Computed values

* ordered Mg0.25Cd0.75Te (space group Amm2, orthorhombic), small hole polaron: r2SCAN+rVV10 (remark: no self-trapped carrier was found) trapping energy 0.00 eV
* (100)-oriented C15 SrPd2 surface, terminated by half a layer of Pd, with Sr beneath: r2SCAN tensile surface stress averaged over directions 1.4 N/m
* zincblende SiC, Be-on-Si substitution: r2SCAN transition level above valence band (0/-1) 0.21 eV, transition level above valence band (-1/-2) 0.91 eV; vs measured: SiC (6H, P63mc): defect level above the valence band = 0.6 eV (for Be, acceptor, one of several levels listed), defect level above the valence band = 0.6 eV (for Be, acceptor, second level, thermal ionisation)
* (001)-oriented Bi2Cu3O8 surface (space group P21/c, monoclinic), terminated by half a layer of Cu2O4, with BiO2 beneath: r2SCAN tensile surface stress averaged over directions 0.6 N/m
* Zr4AgC3 (space group P63/mmc, hexagonal), neutral missing C atom, 2a site (0, 0, 0), C-rich conditions: r2SCAN defect formation energy 2.22 eV
* enargite-type Cu3PS4, neutral missing Cu atom, 2a site (0, 0.15, 0), Cu-rich conditions: r2SCAN defect formation energy 0.37 eV
* Mg2ZnO3 (space group Cmc21, orthorhombic), interstitial O, defect formation energy minimized over growth conditions: r2SCAN with HSE06 band edges formation energy with Fermi level in mid gap 2.53 eV
* α-quartz SiO2, F-on-O substitution paired with a C-on-O substitution: HSE06 (remark: C_O–F_O(0) has rearranged away from the named sites) binding energy (positive if they attract) (C_O(-1) + F_O(+1) → C_O–F_O(0)) 4.23 eV
* Cu2HgGe0.4Sn0.6S4 (space group I-42m), random alloy: r2SCAN mean nearest neighbour distances (Ge–S) 2.27 Å, mean nearest neighbour distances (Sn–S) 2.44 Å
* (10-11)-oriented SrZnPdF6 surface (space group P312, trigonal), F-terminated, with F and Zn beneath, from the bulk band edges: r2SCAN electron affinity 4.63 eV
* Bi10Mo3O24 (space group C2, monoclinic), antisite Bi on the Mo sublattice, 4c site (0.13, 0.96, 0.93), most favorable growth conditions for this defect: r2SCAN with HSE06 band edges (remark: further charges may be stable) formation energy with Fermi level in mid gap 1.49 eV
* (010)-oriented Cu(BF4)2 surface (space group C2/m, monoclinic), terminated by 2 F, with CuB2F4 beneath, from the bulk band edges: HSE06 ionization energy 10.77 eV